[AM05] CoTiNi2N in P4/mmm: electronic DOS in a window of about ±0.4 eV centered on the Fermi energy = 1.421 states/eV per atom, maximum spin magnetic moment on a single atom = 0.000 μB
[optB88-vdW] ordered Hf0.5Zr0.5O in P321: E_f = -2.9 eV/atom
[PBEsol] ZnSc2InN in P4/mmm, at the lattice parameters of MgSc2InN: mean nearest-neighbor separation = 2.368 angstrom, avg. NN distance at the Zn site (2 neighbors) = 2.168 angstrom
[HSE06] magnesium aluminium oxide spinel in Fd-3m, under uniaxial strain of -0.8% in the [110] direction: theoretical smallest direct gap = 7.232 eV
[PBEsol] Fe6Al3VSi2 in Cmmm: electronic DOS in a window of about ±0.4 eV centered on the Fermi energy = 0.743 states/eV per atom, polycrystalline shear modulus in the Voigt-Reuss-Hill approximation = 139.4 GPa, Hill-averaged Young's modulus = 347.7 GPa, largest normal-mode wavenumber at the simulation cell's Brillouin-zone center = 400.4 cm^-1, E_mix (ref. Fe2AlSi and Fe2AlV, both P4/mmm) = -36.62 meV atom⁻¹, Poisson's ratio (Hill) = 0.248
[HSE06] AgSnSb in F-43m, under uniaxial strain of +1.5% in the [001] direction: theoretical band gap = 0.0 eV
[PET-MAD-S 1.6 (machine-learned potential)] BaMgHg2Al2 in P-3m1 (remark: without LO-TO splitting): ω_max(Γ) = 249 cm^-1
[HSE06] Ba2RuGaO6 in Fm-3m (remark: not the ground state; without LO-TO splitting): ω_max(Γ) = 758 cm^-1
[PET-MAD-S 1.6 (machine-learned potential)] Sc3Tl2InTe6 in C2/m: minimum optical phonon frequency ω_min at the Γ point (imaginary modes negative) = 32.93 cm^-1
[vdW-DF3-opt1] Ag2IrNiCu2Al2 in P-4m2: electronic DOS in a window of about ±0.2 eV centered on the Fermi energy = 0.361 states/eV per atom
[optB88-vdW] SrZn3Al in I4mm: electronic DOS in a window of about ±0.2 eV centered on the Fermi energy = 0.474 states/eV per atom
[TASK] ordered Ga0.5Al0.5As0.75Sb0.25 in R3m: effective mass of electrons = 0.12 m_0
[SOGGA] ZnPd3Cu4 in Im-3m (remark: doubtful: the cell and its end members may not have kept one structure): E_mix (ref. PdCu and ZnCu, both Pm-3m) = -47.07 meV atom⁻¹
[PET-MAD-S 1.6 (machine-learned potential)] HfZn5 in Cmmm: minimum optical phonon frequency ω_min at the Γ point (imaginary modes negative) = 84.86 cm^-1
[HSE06] PdSbAs in Pmn21, +1.6% biaxial strain in the (001) plane: electronic DOS in a window of about ±0.2 eV centered on the Fermi energy = 0.284 states/eV per atom, strain-induced change in total energy = 6.743 meV atom⁻¹, half-trace of the in-plane stress tensor (compression negative) = 3.154 GPa
[HSE06] HfAuZn2 in F-43m: volume per atom = 17 Å3/atom